First-principles data

At the LDA level, the (010) surface plane of Ga₃AlP₃As [Cm, #8] (9.8 Å thick film) shows a calculated band-gap energy of 0.9 eV.
At the PBE level, the (101̄0) surface plane of wurtzite CuI (11.1 Å thick film) shows an EA of 3.3 eV. In experiments on CuI (F-43m), the electron affinity is 3 eV.
At the PBEsol level, the (001) surface plane of Rb₂CaH₄ [I4/mmm, #139] (7.3 Å thick film) shows an EA of 1.0 eV.
At the GFN1-xTB (tight binding) level, SnSi5 [Pm] shows a volume of 23 Å^3/atom.
At the PBE level, Nb₄C₃N [Pm3̄m, #221] shows an enthalpy of formation of -0.8 eV/atom.
At the PBEsol level, the (112̄0) surface plane of PdNiIn₃ [P3m1, #156] (4.4 Å thick film) shows a mean distance to the closest neighbouring atom of 2.673 Å, a film thickness (nucleus to nucleus) of 2.695 Å and a minimum interatomic distance of 2.645 Å.
At the LDA level, the (100) surface plane of TiMo₃CN [Imm2, #44] (8.5 Å thick film) (remark: doubtful: it includes the strain energy of another functional's geometry) shows a surface energy σ of 2.6 J/m^2.
At the PBE0 level, the (100) surface plane of YScInN₃ [Imm2, #44] (10.0 Å thick film) shows a VBM depth below vacuum of 4.6 eV.
According to r2SCAN+SOC, the Ga_Al defect (site 2 of 2) in Zn₃Al₂SnO₈ [Cm, #8] (1 out of 4) (remark: doubtful: it includes the strain energy of another functional's geometry) has a substitutional energy of 2.9 eV.
According to WC, the (100) surface of ε-Ti2N [P42/mnm] (12.4 Å film) has a DOS within ~0.2 eV of EF of 0.881 states/eV per atom.
At the LAK level, the (112̄0) surface plane of SnSiGe₂ [R3m, #160] (4.2 Å slab, dangling bonds saturated with H) shows a VBM depth below vacuum of 5.2 eV.
According to PBE0@PBE, an isolated sheet of W₂Mo₂S₇Se [Pm, #6] (1-layer) (remark: doubtful) has a VBM depth below vacuum of 6.2 eV.
At the PBEsol level, the (100) surface plane of ThNi [Pnma, #62] (13.9 Å thick film) shows a calculated band-gap energy of 0.0 eV.
According to PBE+D3(BJ), Sn₂SSe₃ [Cm, #8] (remark: doubtful) has an electron band mass of 0.29 m0.
At the PBE level, the (110) surface of VCo2Si [Fm-3m] (8.0 Å film) shows a calculated band-gap energy of 0.0 eV.
At the SevenNet-l3i5 (machine-learned potential) level, BaSrCuO₃ [Imm2, #44] shows an enthalpy of formation of -2.0 eV/atom.